Within transition-state theory on rev-vdW-DF2//r2SCAN+rVV10, the reaction O-[C3H9Si]* + AlCl3 → O-AlCl2* + [C3H9Si]Cl at a full inhibitor layer of (dimethylamino)trimethylsilane (bound by SiMe3(NMe2) + H* → SiC3H9* + C2H7N; 2.8 per nm²), less one molecule per cell, on a-SiO2 slab with 4.1 surface OH per nm² (1.45 nm² cell, gas at 10 Pa) (remark: not checked against measurements; one patch of a glass that a learned potential made; the slab has a lower form; with estimated vibrations) is found to have a log10(k/s⁻¹) from the adsorbed state at 250 °C of -2.1.
The reaction AcOH → OAc* + H* (by O-H scission, opening one of the surface's Si-N bonds; AcOH = acetic acid) on a-Si3N4 slab terminated by NH2 (4.3 nm⁻²) and NH (4.3 nm⁻²) (1.16 nm² cell, gas at 10 Pa) was studied in transition-state theory on rev-vdW-DF2//r2SCAN+rVV10 (remark: this method missed its lab check on sticking probabilities; its edge-sharing tetrahedra may be unusually reactive; one patch of a glass that a learned potential made; the slab has a lower form; with estimated vibrations), where its log10(k/s⁻¹) from the adsorbed state at 250 °C equals 8.4.
The reaction O-H* + butanal → O-(butanal·H)* on a-HfO2 slab with 6.7 surface OH per nm² (1.19 nm² cell, gas at 10 Pa) was studied in transition-state theory on optB88-vdW//r2SCAN+rVV10 (remark: r2SCAN+rVV10 missed its lab check on sticking probabilities; one patch of a glass that a learned potential made; other bonds change too; with estimated vibrations), where its log10(k/s⁻¹) from the adsorbed state at 250 °C equals 3.8.
Within transition-state theory on optB88-vdW//r2SCAN+rVV10, the reaction O-[C2H5]* + MoCl5 → O-MoCl4* + [C2H5]Cl at a full inhibitor layer of iodoethane (bound by EtI + H* → C2H5* + HI; 4.5 per nm²) on a-Al2O3 slab with 7.2 surface OH per nm² (1.11 nm² cell, gas at 10 Pa) (remark: not checked against measurements; from a constrained structure, not a true saddle; one patch of a glass that a learned potential made; the slab has a lower form; with estimated vibrations) is found to have a log10(k/s⁻¹) from the adsorbed state at 400 °C of -8.6.
Within transition-state theory on optB88-vdW//r2SCAN+rVV10, the reaction Hf(MeCp)2Me(OMe) → C14H19HfO* + H* (by C-H scission; Hf(MeCp)2Me(OMe) = methoxo(methyl)bis(methylcyclopentadienyl)hafnium) at a full inhibitor layer of butylphosphonic acid (bound by BuPO3H2 → PC4H10O3* + ½ H2; 5.7 per nm²) on bare Ru(0001) (1.57 nm² cell, gas at 10 Pa) (remark: not checked against measurements; a surface atom is drawn up, over an unknown barrier; from a constrained structure, not a true saddle; the reference layer relaxed to a lower form; with estimated vibrations) is found to have a log10(k/s⁻¹) from the adsorbed state at 250 °C of -62.2.